compound	system	method	remark	binding energy versus interstitial H 4.7 Å into amorphous Al2O3, positive if bound, p-type limit with E_F at the a-ZrO2 VBM [eV]
oxygen vacancy with incorporated hydrogen near the interface between amorphous ZrO2 and the amorphous Al2O3 beneath it	5.2 Å into the a-Al2O3 from interface 1	HSE06 hybrid DFT	one site in one model; a nearby site is lower; a lower state of another sort isn't counted; a lower structure may be missing; the passivant doesn't stay bonded at the defect; includes a wider rearrangement of the stack; its depth differs with its charge; not checked against measurements	1.51